Simulation summary

HSE06 gives the (100) surface of Y(SeO3)F (P21/m) (ending in F over Se, from the bulk band edges) an electron affinity χ of 2.6 eV.
r2SCAN gives the skutterudite Rh₂Ge₃Se₃(112̄0) surface (terminated by half a plane of Rh₄Ge₂Se₂, with Ge₂Se₂ beneath, from the bulk band edges) an electron affinity χ of 4.0 eV.
r2SCAN predicts that the barium zirconium oxide(010) surface (Imma) (BaO-terminated, with ZrO₂ beneath, from the bulk band edges) has an electron affinity χ of 0.3 eV.
HSE06 gives the Ba₂CrO₃F(001) surface (P4/nmm) (F-terminated, with Ba beneath, from the bulk band edges) an electron affinity χ of -1.0 eV.